{"formula": "C3H6N8", "sg": "P-1", "case": "(001) in-plane biaxial strain of +1%", "xc": "r2SCAN+D4", "remark": "doubtful", "reciprocal of the direction-averaged inverse hole effective mass [m_0]": 2.980}
{"formula": "ZnCd4S5", "sg": "I-4m2", "xc": "PBEsol", "reciprocal of the direction-averaged inverse hole effective mass [m_0]": 0.292, "Voigt–Reuss–Hill shear modulus [GPa]": 19.77, "Hill-averaged Young's modulus [GPa]": 53.82, "c11 [GPa]": 96.92, "c12 [GPa]": 38.64}
{"formula": "CsCl-type magnesium oxide", "case": "external pressure of 12 GPa", "xc": "PBEsol", "reciprocal of the direction-averaged inverse hole effective mass [m_0]": 1.092}
{"formula": "gallium dibromide", "sg": "C2/m", "case": "external pressure of 6 GPa", "xc": "LDA (VWN)", "reciprocal of the direction-averaged inverse hole effective mass [m_0]": 0.577}